tetragonal ordered Zr$_{0.5}$Ti$_{1.5}$As (001) [I4mm], sites: 1 by RPA, on RPBE's structures => adsorption energy of H in the RPA -0.52 eV
tetragonal CaPdF$_4$ [I4/mcm] by PBE0 => volume 13.6 Å³/atom
Li3GdBr6 [C2] by hybrid DFT (HSE06) => calculated least direct gap 5.18 eV
hexagonal Y$_5$Ge$_3$N (0001) [P6$_3$/mcm] by r2SCAN+rVV10 => surface energy 1.48 J/m2